First-principles data

crystal & symmetry & theory & total (electronic + ionic) dielectric constant & measured \\
\hline
monoclinic GaTaO4 & C2/m & r2SCAN & 13.2 & - \\
orthorhombic SrMgGe & Pnma & r2SCAN & 28.0 & - \\
trigonal Y6ZnGe2S14 & P3 & r2SCAN & 16.7 & - \\
SrV2F6 & P-31m & r²SCAN+U and HSE06 & 5.2 & - \\
monoclinic CeTaO4 & - & r²SCAN+U and HSE06 & 37.8 & - \\
CsTi(C2O4)2·5H2O & P21/m & r²SCAN+U+rVV10 and HSE06 & 5.4 & - \\
ZnGaAlSe4 & I-4 & r2SCAN & 9.0 & - \\
cubic Sr3B2N4 & Pm-3m & r2SCAN & 14.4 & - \\
orthorhombic Rb2AgBr3 & Pnma & r²SCAN and r²SCAN+rVV10 & 5.4 & - \\
rhombohedral Ba7Pd(BO3)6 & R-3 & r2SCAN & 11.7 & - \\
trigonal Sc2AlF9 & P-3m1 & r2SCAN & 6.4 & - \\
rhombohedral AgBiSe2 & R-3m & r2SCAN & 83.6 & - \\
LaYS3 & Pnma & r²SCAN and r²SCAN+rVV10 & 19.4 & - \\
tetragonal Cd4BeSe5 & I-4 & r²SCAN and r²SCAN+rVV10 & 9.8 & - \\
orthorhombic SrB5O7F3 & Cmc2_1 & r2SCAN & 4.8 & - \\
BiSiF7 & P21 & r2SCAN & 11.0 & - \\
triclinic Na4SnO4 & P-1 & r2SCAN & 6.6 & - \\
HfSnO4 & I41md & r2SCAN & 17.8 & - \\
La2MoO6 & C2/c & r2SCAN & 18.9 & - \\
hexagonal CsMgI3 & P6_3/mmc & r²SCAN and r²SCAN+rVV10 & 8.2 & - \\
W2MoTe6 & P-6m2 & r²SCAN and r²SCAN+rVV10 & 14.6 & - \\
rock-salt TlBr & - & r²SCAN and r²SCAN+rVV10 & 15.3 & TlBr (Pm-3m): static permittivity = 30.3 (298 K, 1 kHz to 10 MHz) \\
trigonal ZnMnIrO6 & P-31c & r²SCAN+U and HSE06 & 24.4 & - \\
alpha-Y2Si2O7 & - & r2SCAN & 12.9 & - \\